Simulation summary

the reaction SiH* → H* + Si* on Si-terminated Mo3Si(110) precovered with 14.8 Si per nm² (lateral cell area: 1.35 nm²) was studied in harmonic transition-state theory on rev-vdW-DF2 (remark: this method missed its lab check on clean surfaces' barriers; an adsorbed state may be short-lived; the layer has a lower arrangement that the search missed), where its base-10 logarithm of the forward reaction rate constant in s⁻¹ at 200 °C equals 6.5, its base-10 logarithm of the forward reaction rate constant in s⁻¹ at 300 °C equals 7.6 and its base-10 logarithm of the forward reaction rate constant in s⁻¹ at 400 °C equals 8.5.
Within harmonic transition-state theory on RPBE//rev-vdW-DF2, CH2CCH(a) → CH2(a) + CHC(a), HfN(100), Hf/N termination is found to have a base-10 logarithm of the forward reaction rate constant in s⁻¹ at 200 °C of -1.5, a base-10 logarithm of the forward reaction rate constant in s⁻¹ at 300 °C of 1.0, a base-10 logarithm of the forward reaction rate constant in s⁻¹ at 400 °C of 2.7 and a log₁₀(k_−1/s⁻¹), reverse step, per site with θ = 1 for each reacting adsorbate, T = 300 °C of 8.2.
Within harmonic transition-state theory on rev-vdW-DF2, the reaction CH3OH* → CH2OH* + H* on Mo(110) precovered with 2.9 (CH3)3CN per nm² (1.75 nm² cell) (remark: this method missed its lab check on clean surfaces' barriers) is found to have a base-10 logarithm of the forward reaction rate constant in s⁻¹ at 200 °C of 5.1, a base-10 logarithm of the forward reaction rate constant in s⁻¹ at 300 °C of 6.3, a base-10 logarithm of the forward reaction rate constant in s⁻¹ at 400 °C of 7.2, a log₁₀(k_−1/s⁻¹), reverse step, per site with θ = 1 for each reacting adsorbate, T = 300 °C of -0.3 and a log10(reaction probability per collision from the gas) at 300 °C, site blocking by the layer ignored of -6.5.
Within harmonic transition-state theory on r2SCAN+rVV10//rev-vdW-DF2, the reaction Ti(CH3CH(CH3)O)2* + H* → Ti(CH3CH(CH3)O)* + CH3CH(CH3)OH* on Si/Ti-terminated Ti5Si3(0001) (remark: the same calculation in rev-vdW-DF2 missed its lab check on barriers; run without spin, with rev-vdW-DF2's change with spin added; the program warned about an electronic state) is found to have a log10 of the forward rate constant in s⁻¹ at 200 °C, per site at unit coverages of -21.6, a log10 of the forward rate constant in s⁻¹ at 300 °C, per site at unit coverages of -15.4, a log10 of the forward rate constant in s⁻¹ at 400 °C, per site at unit coverages of -11.0 and a log₁₀(k_−1/s⁻¹), reverse step, per site with θ = 1 for each reacting adsorbate, T = 300 °C of 7.4.
Within harmonic transition-state theory on RPBE//rev-vdW-DF2, the reaction Rh(EtCp)(cod)* + O* → Rh(cyclo[C(CHCH3)CHCHCHCH])(cod)* + OH* on Rh(111) precovered with 7.6 O per nm² (1.57 nm² cell, cod: 1,5-cyclooctadiene) (remark: includes a transfer of charge that depends on the cell, and is probably overstated; the layer has a lower arrangement that the search missed; the search may have missed a lower arrangement of the layer; a lower minimum lies just before the saddle; may be too fast, as any rise to the separated fragments isn't counted) is found to have a log10 of the forward rate constant in s⁻¹ at 200 °C, per site at unit coverages of 4.0, a log10 of the forward rate constant in s⁻¹ at 300 °C, per site at unit coverages of 5.5 and a log10 of the forward rate constant in s⁻¹ at 400 °C, per site at unit coverages of 6.6.
Within harmonic transition-state theory on RPBE//rev-vdW-DF2, the reaction Al(N(CH3)2)2(Me-amd)* → Al(N(CH3)2)2* + Me-amd* on Al/Ru-terminated RuAl(110) (Me-amd: N,N'-dimethylacetamidinate) (remark: the reactant is unbound in this method, so this means little) is found to have a base-10 logarithm of the forward reaction rate constant in s⁻¹ at 200 °C of 12.9, a base-10 logarithm of the forward reaction rate constant in s⁻¹ at 300 °C of 13.0 and a base-10 logarithm of the forward reaction rate constant in s⁻¹ at 400 °C of 13.1.
Mo(NH3)(CO)5* → Mo(NH2)(CO)5* + H* on the Mo/N-terminated β-Mo2N(001) surface was studied in harmonic transition-state theory on rev-vdW-DF2 (remark: this method missed its lab check on barriers; only an estimate, as no saddle converged), where its base-10 logarithm of the forward reaction rate constant in s⁻¹ at 200 °C equals -9.4, its base-10 logarithm of the forward reaction rate constant in s⁻¹ at 300 °C equals -5.4, its base-10 logarithm of the forward reaction rate constant in s⁻¹ at 400 °C equals -2.7 and its log₁₀(k_−1/s⁻¹), reverse step, per site with θ = 1 for each reacting adsorbate, T = 300 °C equals -4.4.
the reaction Al(CH3)3Cl* → Al(CH3)2Cl* + CH3* on Al-terminated D023-ZrAl3(110) was studied in harmonic transition-state theory on rev-vdW-DF2 (remark: this method missed its lab check on barriers), where its base-10 logarithm of the forward reaction rate constant in s⁻¹ at 200 °C equals 9.0, its base-10 logarithm of the forward reaction rate constant in s⁻¹ at 300 °C equals 9.7, its base-10 logarithm of the forward reaction rate constant in s⁻¹ at 400 °C equals 10.1 and its log₁₀(k_−1/s⁻¹), reverse step, per site with θ = 1 for each reacting adsorbate, T = 300 °C equals 3.9.
the reaction SiCl4* → SiCl3* + Cl* on Si-terminated PtSi(011) (axes b < a < c) precovered with 3.8 CH3 per nm² (1.58 nm² cell) was studied in harmonic transition-state theory on RPBE//rev-vdW-DF2 (remark: the saddle is mainly another motion than the bond's breaking; may be too fast, as any rise to the separated fragments isn't counted; the reactant is unbound in this method, so this means little), where its base-10 logarithm of the forward reaction rate constant in s⁻¹ at 200 °C equals 3.9, its base-10 logarithm of the forward reaction rate constant in s⁻¹ at 300 °C equals 5.3 and its base-10 logarithm of the forward reaction rate constant in s⁻¹ at 400 °C equals 6.3.
H loss from SiH3N(CH3)2* to give SiH2N(CH3)2* and H* on the Si-terminated (111) facet of CoSi2 already carrying 9.0 Cl adatoms per nm² (lateral cell area: 1.12 nm²) was studied in harmonic transition-state theory on RPBE//rev-vdW-DF2 (remark: the surface itself rearranges; the layer rearranges into a higher form than its reference, and a lower one may exist; may include a further rebuilding of the surface; may be too fast, as any rise to the separated fragments isn't counted; the reactant is unbound in this method, so this means little), where its base-10 logarithm of the forward reaction rate constant in s⁻¹ at 200 °C equals -8.9, its base-10 logarithm of the forward reaction rate constant in s⁻¹ at 300 °C equals -5.3 and its base-10 logarithm of the forward reaction rate constant in s⁻¹ at 400 °C equals -2.8.
Within harmonic transition-state theory on RPBE//rev-vdW-DF2, the splitting of surface-bound Si3H8 into surface-bound SiH3SiH2SiH2 and one hydrogen adatom on the Si termination of C54-TiSi2(111) precovered with CH3CH(CH3)O at an areal density of 4.4 nm⁻² (lateral cell area: 1.36 nm²) (remark: the surface itself rearranges; the layer rearranges into a lower form than its reference; an adsorbed state may be short-lived; it may split as it lands; the layer has a lower arrangement that the search missed; the saddle has no imaginary mode on a rigid slab; counts from the reactant's rearranged layer; the top may be too high, as its layer is in a higher form than the reactant's; the search may have missed a lower arrangement of the layer; the barrier may be too low, as DFT didn't follow the whole path; the reactant is unbound in this method, so this means little) is found to have a base-10 logarithm of the forward reaction rate constant in s⁻¹ at 200 °C of -25.9, a base-10 logarithm of the forward reaction rate constant in s⁻¹ at 300 °C of -19.9 and a base-10 logarithm of the forward reaction rate constant in s⁻¹ at 400 °C of -15.6.
the reaction Sc(Me-amd)3* + H* → Sc(Me-amd)2* + HMe-amd* on Al/Sc-terminated Al3Sc(111) precovered with 6.9 H per nm² (2.03 nm² cell, HMe-amd: N,N'-dimethylacetamidine, Me-amd: N,N'-dimethylacetamidinate) was studied in harmonic transition-state theory on RPBE//rev-vdW-DF2 (remark: the search may have missed a lower arrangement of the layer; the barrier may be too low, as DFT didn't follow the whole path; a lower path may have been missed; only an estimate, as no saddle converged; may be too fast, as any rise to the separated fragments isn't counted), where its log10 of the forward rate constant in s⁻¹ at 200 °C, per site at unit coverages equals 2.9, its log10 of the forward rate constant in s⁻¹ at 300 °C, per site at unit coverages equals 4.7 and its log10 of the forward rate constant in s⁻¹ at 400 °C, per site at unit coverages equals 6.0.
COOH* dissociation to CO* + OH* on Ni2Al3(10-11)-Al was studied in harmonic transition-state theory on RPBE//rev-vdW-DF2, where its base-10 logarithm of the forward reaction rate constant in s⁻¹ at 200 °C equals 6.0, its base-10 logarithm of the forward reaction rate constant in s⁻¹ at 300 °C equals 7.2, its base-10 logarithm of the forward reaction rate constant in s⁻¹ at 400 °C equals 8.0 and its log₁₀(k_−1/s⁻¹), reverse step, per site with θ = 1 for each reacting adsorbate, T = 300 °C equals 0.6.
CH3CH2C(O)CHCCCH* + O* -> CH2CH2C(O)CHCCCH* + OH* on Ir (100) was studied in harmonic transition-state theory on rev-vdW-DF2 (remark: this method missed its lab check on barriers; a lower path, on which other bonds change too, may exist), where its log10 of the forward rate constant in s⁻¹ at 200 °C, per site at unit coverages equals -0.2, its log10 of the forward rate constant in s⁻¹ at 300 °C, per site at unit coverages equals 2.0, its log10 of the forward rate constant in s⁻¹ at 400 °C, per site at unit coverages equals 3.6 and its log₁₀(k_−1/s⁻¹), reverse step, per site with θ = 1 for each reacting adsorbate, T = 300 °C equals -0.9.
splitting of chemisorbed SiCl3I into adsorbed SiCl3 and an iodine adatom on Si-terminated Mo5Si3(110) was studied in harmonic transition-state theory on optB88-vdW//rev-vdW-DF2 (remark: the same calculation in rev-vdW-DF2 missed its lab check on barriers), where its base-10 logarithm of the forward reaction rate constant in s⁻¹ at 200 °C equals 10.7, its base-10 logarithm of the forward reaction rate constant in s⁻¹ at 300 °C equals 11.1, its base-10 logarithm of the forward reaction rate constant in s⁻¹ at 400 °C equals 11.3, its log₁₀(k_−1/s⁻¹), reverse step, per site with θ = 1 for each reacting adsorbate, T = 300 °C equals -4.8 and its log₁₀ of the surface reaction probability per collision from the gas phase at 300 °C equals -0.2.
Nb(CH3)3Cl2* + Si* → Nb(CH3)3Cl* + SiCl* on NbSi2(10-12) (Si termination, precovered with 13.7 Si per nm²) (lateral cell area: 1.53 nm²) was studied in harmonic transition-state theory on r2SCAN+rVV10//rev-vdW-DF2 (remark: the same calculation in rev-vdW-DF2 missed its lab check on clean surfaces' barriers; an adsorbed state may be short-lived; a ligand has nearly left the adsorbed molecule; the surface itself rearranges; the layer has a lower arrangement that the search missed; may be too fast, as any rise to the separated fragments isn't counted), where its log10 of the forward rate constant in s⁻¹ at 200 °C, per site at unit coverages equals 2.5, its log10 of the forward rate constant in s⁻¹ at 300 °C, per site at unit coverages equals 4.2 and its log10 of the forward rate constant in s⁻¹ at 400 °C, per site at unit coverages equals 5.4.
the surface reaction cyclo[C(CH3)CH2CH2CH2CH]* → cyclo[C(CH3)CH2CH2CHCH]* + H* over the Si-terminated (210) facet of HfSi (axes b < c < a) was studied in harmonic transition-state theory on optB88-vdW//rev-vdW-DF2 (remark: the same calculation in rev-vdW-DF2 missed its lab check on barriers), where its base-10 logarithm of the forward reaction rate constant in s⁻¹ at 200 °C equals 4.3, its base-10 logarithm of the forward reaction rate constant in s⁻¹ at 300 °C equals 5.9, its base-10 logarithm of the forward reaction rate constant in s⁻¹ at 400 °C equals 6.9, its log₁₀(k_−1/s⁻¹), reverse step, per site with θ = 1 for each reacting adsorbate, T = 300 °C equals 9.6 and its log₁₀ of the surface reaction probability per collision from the gas phase at 300 °C equals -2.7.
Within harmonic transition-state theory on RPBE//rev-vdW-DF2, the reaction Ru(PhEt)* + O* → Ru* + cyclo[C(CH2CH3)CH(O)CHCHCHCH]* on Ru(10-11) (PhEt: ethylbenzene) (remark: the saddle is only one stage's, and another may be higher; DFT didn't follow the whole path) is found to have a log10 of the forward rate constant in s⁻¹ at 200 °C, per site at unit coverages of -17.8, a log10 of the forward rate constant in s⁻¹ at 300 °C, per site at unit coverages of -12.6, a log10 of the forward rate constant in s⁻¹ at 400 °C, per site at unit coverages of -8.9 and a log₁₀(k_−1/s⁻¹), reverse step, per site with θ = 1 for each reacting adsorbate, T = 300 °C of 1.3.
Si3H8* → SiH3SiHSiH3* + H*, Co/Si-terminated CoSi(100), 3.2 Me-amd nm⁻² precoverage (1.56 nm² cell, Me-amd: N,N'-dimethylacetamidinate) was studied in harmonic transition-state theory on optB88-vdW//rev-vdW-DF2 (remark: the same calculation in rev-vdW-DF2 missed its lab check on clean surfaces' barriers; it may split as it lands; the layer has a lower arrangement that the search missed; the barrier may be far too high, as the path may not begin at the reactant's lowest pose), where its base-10 logarithm of the forward reaction rate constant in s⁻¹ at 200 °C equals -5.5, its base-10 logarithm of the forward reaction rate constant in s⁻¹ at 300 °C equals -2.6 and its base-10 logarithm of the forward reaction rate constant in s⁻¹ at 400 °C equals -0.6.
the reaction Al(N(CH3)2)2* → Al(N(CH3)2)* + N(CH3)2* on Al-terminated θ-CuAl2(001) precovered with 13.7 O per nm² (lateral cell area: 1.46 nm²) was studied in harmonic transition-state theory on r2SCAN+rVV10//rev-vdW-DF2 (remark: the same calculation in rev-vdW-DF2 missed its lab check on clean surfaces' barriers; the surface itself rearranges; the layer rearranges into a lower form than its reference; the layer has a lower arrangement that the search missed; the saddle has no imaginary mode on a rigid slab; counts from the reactant's rearranged layer; may include a further rebuilding of the surface), where its base-10 logarithm of the forward reaction rate constant in s⁻¹ at 200 °C equals 12.1, its base-10 logarithm of the forward reaction rate constant in s⁻¹ at 300 °C equals 12.3 and its base-10 logarithm of the forward reaction rate constant in s⁻¹ at 400 °C equals 12.4.
the elementary step *SiBr3 → *SiBr2 + *Br on tetragonal-phase MoSi2(110) with mixed Mo/Si termination was studied in harmonic transition-state theory on RPBE//rev-vdW-DF2, where its base-10 logarithm of the forward reaction rate constant in s⁻¹ at 200 °C equals 11.2, its base-10 logarithm of the forward reaction rate constant in s⁻¹ at 300 °C equals 11.4, its base-10 logarithm of the forward reaction rate constant in s⁻¹ at 400 °C equals 11.6 and its log₁₀(k_−1/s⁻¹), reverse step, per site with θ = 1 for each reacting adsorbate, T = 300 °C equals 8.6.
the reaction Ni(Me-amd)2* → Ni(Me-amd)* + Me-amd* on Al/Ni-terminated NiAl(110) precovered with 4.9 CN per nm² (1.64 nm² cell, Me-amd: N,N'-dimethylacetamidinate) was studied in harmonic transition-state theory on optB88-vdW//rev-vdW-DF2 (remark: the same calculation in rev-vdW-DF2 missed its lab check on clean surfaces' barriers; the saddle has no imaginary mode on a rigid slab; the barrier may be too low, as DFT didn't follow the whole path), where its base-10 logarithm of the forward reaction rate constant in s⁻¹ at 200 °C equals 5.8, its base-10 logarithm of the forward reaction rate constant in s⁻¹ at 300 °C equals 7.1, its base-10 logarithm of the forward reaction rate constant in s⁻¹ at 400 °C equals 7.9 and its log10(reaction probability per collision from the gas) at 300 °C, site blocking by the layer ignored equals 0.0.
Within harmonic transition-state theory on RPBE//rev-vdW-DF2, the reaction Ni(PF3)2* → Ni(PF3)* + PF3* on Ni/Si-terminated NiSi(010) (axes b < a < c) is found to have a base-10 logarithm of the forward reaction rate constant in s⁻¹ at 200 °C of 7.9, a base-10 logarithm of the forward reaction rate constant in s⁻¹ at 300 °C of 8.7, a base-10 logarithm of the forward reaction rate constant in s⁻¹ at 400 °C of 9.3 and a log₁₀(k_−1/s⁻¹), reverse step, per site with θ = 1 for each reacting adsorbate, T = 300 °C of 2.7.
the reaction Si2Cl6* → 2 SiCl3* on Si-terminated IrSi(011) (axes b < a < c) precovered with 2.5 CH2CHCH2 per nm² (lateral cell area: 1.57 nm²) was studied in harmonic transition-state theory on RPBE//rev-vdW-DF2 (remark: the barrier may be too high, as the path starts above the reactants' lowest state; the barrier may be too low, as DFT didn't follow the whole path; may be too fast, as any rise to the separated fragments isn't counted; the reactant is unbound in this method, so this means little), where its base-10 logarithm of the forward reaction rate constant in s⁻¹ at 200 °C equals -19.6, its base-10 logarithm of the forward reaction rate constant in s⁻¹ at 300 °C equals -13.6 and its base-10 logarithm of the forward reaction rate constant in s⁻¹ at 400 °C equals -9.4.